r2SCAN+rVV10 gives S2Sn3Te4 [P3m1, no. 156] (cell parameters taken from Zr3S2Te4) (remark: without LO-TO splitting) a maximum zone-center phonon frequency (no LO-TO splitting) of 289 1/cm. HISS predicts that RhTeS2 [C2/m] (+0.8% biaxial strain in the (001) plane) has a frequency of the lowest Γ-point optical mode (negative values denote imaginary frequencies) of -38.50 1/cm.